r2SCAN predicts that an O atom (bonded to 2 In, 1 Ga and 1 Zn; 3.45 Å from the defect) at an O vacancy (charge 0; the missing O was bonded to 2 In, 1 Ga and 1 Zn; nearest metals Ga at 1.6 Å, In at 1.9 Å, Zn at 2.0 Å, In at 2.3 Å and In at 3.6 Å) in a-InGaZnO4 model prepared by cooling at 270 K/ps (remark: not checked against measurements; a learned potential made the glass; with the core hole its sign may differ) has an initial-state chemical shift of the O 1s binding energy from its mean in the defect-free film of 0.00 eV and an initial-state O 1s core-level shift (CLS) from the same atom's binding energy in the pristine structure of 0.08 eV.